Computed values

## LaRh(010) deposited on Fe3Si(100)
r2SCAN+rVV10 results
separation work: 2.70 J/m^2
shortest nearest-neighbor distance across the interface: 2.62 Å
interfacial contact potential: -1.42 eV

## W(110)/ML WS2 junction
r2SCAN+rVV10 with HSE06 band edges results
remark: this method failed a lab check: a barrier's change between two contacts, against spectra
barrier height ΦBn: 0.767 eV
barrier height ΦBp: 1.30 eV

## P6422 TaSi2(10-10) on P3221 SiO2(01-11), fit 2
r2SCAN+rVV10 with HSE06 band edges results
remark: this method failed a lab check: a barrier's change between two metals on one substrate
barrier height ΦBn: 3.11 eV
barrier height ΦBp: 4.75 eV

## Pnma Ni2Si(101) on F-43m AlP(110)
r2SCAN+rVV10 with HSE06 band edges results
remark: this method failed a lab check: a barrier's change between two metals on one substrate
barrier height ΦBn: 0.798 eV
barrier height ΦBp: 1.47 eV

## intermetallic MnCoGa (No. 107), double counting: fixed, kelvin: 600
r2SCAN+DMFT at 600 K with a fixed double counting, paramagnetic results
calculated paramagnetic-phase band gap from dynamical mean-field theory: 0.0 eV
largest long-time local moment (z component, paramagnetic DMFT): 3.16 μB
largest instantaneous local magnetic moment along one axis from DMFT: 3.41 μB

## bilayer with Ca(OH)2 on top of SnS2
r2SCAN+rVV10 with HSE06 band edges results
ΔEc (Ca(OH)2 relative to SnS2): 3.89 eV

## Heusler AlHfCu2
DFT-r2SCAN results
atomic volume: 14.6 Å3/atom

## Mg(0001) deposited on K2Te(110), coincidence cell 3
r2SCAN+rVV10 results
shortest nearest-neighbor distance across the interface: 2.88 Å
dipole-induced potential shift at the interface: 1.39 eV

## Fm-3m CoSi2(110) on P63mc MgTe(11-20)
r2SCAN+rVV10 results
remark: this method failed a lab check: work of separation
separation work: 1.01 J/m^2

## LaFeO3(110) deposited on BeO(0001)A
r2SCAN+rVV10 results
separation work: 2.31 J/m^2
shortest nearest-neighbor distance across the interface: 1.51 Å
dipole-induced potential shift at the interface: 0.625 eV

## Pb(100) deposited on cubic TaN(100)
r2SCAN+rVV10 results
separation work: 1.05 J/m^2
shortest nearest-neighbor distance across the interface: 2.98 Å
interfacial contact potential: 0.586 eV

## R-3c Ga2O3(0001) on P312 SrGeTeO6(0001)
r2SCAN+rVV10 with HSE06 band edges results
ΔEv (Ga2O3 relative to SrGeTeO6): -0.0370 eV
ΔEc (Ga2O3 relative to SrGeTeO6): -0.649 eV

## CdCl2 on ZrNBr
r2SCAN+rVV10 with HSE06 band edges results
ΔEc (CdCl2 relative to ZrNBr): 0.866 eV

## ZnSiAs2(110) on CuInS2(110)
r2SCAN+rVV10 with HSE06 band edges results
ΔEv (ZnSiAs2 relative to CuInS2): 0.515 eV
ΔEc (ZnSiAs2 relative to CuInS2): 1.02 eV

## bilayer with YOBr on top of In2Se3-down
r2SCAN+rVV10 with HSE06 band edges results
remark: this method failed a lab check: barrier for holes
ΔEv (In2Se3-down relative to YOBr): 2.55 eV

## K3AuO(110) on CuInSe2(101)
r2SCAN+rVV10 with HSE06 band edges results
ΔEv (K3AuO relative to CuInSe2): 0.508 eV
ΔEc (K3AuO relative to CuInSe2): 1.17 eV

## K3OI(110) deposited on hexagonal CdSe(11-20)
r2SCAN+rVV10 results
separation work: 0.470 J/m^2
shortest nearest-neighbor distance across the interface: 2.04 Å
dipole-induced potential shift at the interface: -2.84 eV

## Ca3BiN(100) deposited on KI(100)
r2SCAN+rVV10 results
separation work: 0.455 J/m^2
shortest nearest-neighbor distance across the interface: 2.76 Å
dipole-induced potential shift at the interface: 0.689 eV

## Ni3P(110) deposited on Zn2V2O7(110), coincidence cell 2
r2SCAN+rVV10 results
remark: this method failed a lab check: work of separation
separation work: 0.925 J/m^2

## Pb(111)/wolframite-type ZnWO4(010)
r2SCAN+rVV10 results
remark: this method failed a lab check: a work of adhesion's change between two substrates
ideal work of separation (W_sep): 0.440 J/m^2
work of adhesion (lesser of the work of separation and twice the metal surface energy): 0.438 J/m^2
Young contact angle θY: 93.4 degrees

## R-3m KLaS2(10-14) on Fd-3m Ge(100)
r2SCAN+rVV10 with HSE06 band edges results
ΔEv (KLaS2 relative to Ge): -2.63 eV
ΔEc (KLaS2 relative to Ge): 0.142 eV

## Au(100) deposited on NdOCl(001)
r2SCAN+rVV10 results
remark: this method failed a lab check: work of separation
separation work: 0.430 J/m^2

## R-3m Bi4Se3(0001) on R-3c CaCO3(0001)
r2SCAN+rVV10 results
remark: this method failed a lab check: work of separation
separation work: 0.230 J/m^2

## bcc V, (321)-oriented surface
DFT-r2SCAN results
work function φ: 4.21 eV
lab value: V (Im-3m): work function 4.3 eV (bulk)